rev-vdW-DF2 run on SiH2CH3/NiSi2(111) (Si termination, CH2CHCH2 precoverage 5.2 nm⁻²), lateral cell area: 1.15 nm² (remark: the surface itself rearranges; the layer has a lower arrangement that the search missed; the search may have missed a lower arrangement of the layer) finished: shortest Si-Si bond length at the adsorbate/surface interface = 2.43 Å, longest carbon-hydrogen bond length in the adsorbate = 1.10 Å, length of the C–Si bond in the adsorbed state = 1.89 Å, longest silicon-hydrogen bond length in the adsorbate = 1.50 Å